| Compound | Space group | Case | Method | Remark | Result | experiment |
|---|---|---|---|---|---|---|
| MgCu2SiS4 | Pmn21 | In substituting for Si, 1 in 4 | WC | - | theoretical largest energy gap near the Fermi level 1.801 eV; theoretical HOMO-LUMO energy gap ΔE_HL 0.000 eV | undoped MgCu2SiS4 (orthorhombic, Pmn21): band gap = 3.2 eV |
| CrAl12 | No. 204 | (001)-oriented surface, film 11.2 angstroms in thickness | DFT-LDA | doubtful: it includes the strain energy of another functional's geometry | γ_surf 1.5 J m-2 | - |
| Ti3Ir2NiAl3 | No. 189 | Sn at the Al position, 1-in-9 replacement | TM | - | near-Fermi-level density of states (DOS, window half-width ≈ 0.4 eV) 0.419 states/eV per atom | - |
| Cs3IrH6 | No. 225 | (110)-oriented surface, film 6.3 angstroms in thickness | DFT-LDA | doubtful: it includes the strain energy of another functional's geometry | γ_surf 0.3 J m-2 | - |
| Cu4Ag4Al | No. 8 | - | PET-OMat-S (machine-learned potential) | - | bulk modulus B_0 108 GPa | - |
| Ru3B | No. 63 | - | r2SCAN meta-GGA | - | near-Fermi-level density of states (DOS, window half-width ≈ 0.2 eV) 0.763 states/eV per atom | - |
| Cr4Cu2CN | No. 25 | - | PET-OMat-S (machine-learned potential) | - | G_Hill 50.36 GPa; E_Hill 133.9 GPa; maximum zone-centre vibrational frequency of the computational cell 684.9 cm-1; Poisson's ratio ν_H in the Hill approximation 0.330; longitudinal wave velocity of the polycrystalline aggregate 5.347 km/s; speed of sound (shear waves, polycrystal) 2.693 km/s | - |
| Ti5Pt5Ge2Si3 | No. 44 | - | GGA-PBEsol | - | theoretical largest energy gap near the Fermi level 0.900 eV; theoretical HOMO-LUMO energy gap ΔE_HL 0.900 eV | - |
| Zr5Mo | No. 123 | - | r2SCAN+SOC | doubtful: it includes the strain energy of another functional's geometry | heat of formation 0.1 eV atom⁻¹ | - |
| SrMg3ZnO5 | No. 8 | - | MACE-MPA-0 (machine-learned potential) | - | heat of formation -2.5 eV atom⁻¹ | - |
| LaNiAu2 | No. 63 | (010)-oriented surface, film 14.6 angstroms in thickness | r2SCAN meta-GGA | - | theoretical energy gap 0.0 eV | - |
| Y4AgAl3 | No. 123 | (110)-oriented surface, film 10.0 angstroms in thickness | r2SCAN meta-GGA | - | γ_surf 1.1 J m-2 | - |
| CoAsO4 | No. 74 | Mo at the As position, 1-in-4 replacement | r2SCAN meta-GGA | - | cell parameter a 5.795 Å; b 5.649 Å; cell parameter along the c axis 7.863 Å; ⟨d⟩ from the doped site to its 6 NNs 1.974 Å; volumetric strain based on volume per atom 3.024 % | - |
| Ta3Mo3C4 | No. 99 | neutral Mo monovacancy (site 1 of 3), supercell size: 40 atoms | r2SCAN meta-GGA | - | mean outward relaxation of the nearest neighbours around the defect -0.100 Å; maximum host-atom displacement 0.189 Å | - |
| NbPd6Cu | No. 123 | Fe at the Cu position, 1-in-4 replacement | BEEF-vdW | doubtful: it includes the strain energy of another functional's geometry | substitution energy 0.0 eV | - |
| Pd4Te | P-421c | (110) surface, 3.8 Å film | r2SCAN+SOC | - | near-Fermi-level density of states (DOS, window half-width ≈ 0.2 eV) 0.958 states/eV per atom | - |